{"compound": "TbNiRhAs2", "space_group": "P4/nmm", "system": "(101) surface, no spin", "method": "r2SCAN", "E_surf [J m-2]": 1.10}
{"compound": "monoclinic Ba5Mg2O16Si4Sr", "space_group": "C2/m", "system": "(101) surface", "method": "r2SCAN", "VBM depth below vacuum [eV]": 3.78}
{"compound": "Ba2Nd2Bi3", "space_group": "R-3m", "method": "r2SCAN+rVV10", "volume [Å3/atom]": 42.6}
{"compound": "AgSc15O16(SeO3)8", "space_group": "P1", "method": "r2SCAN", "volume [Å3/atom]": 13.5}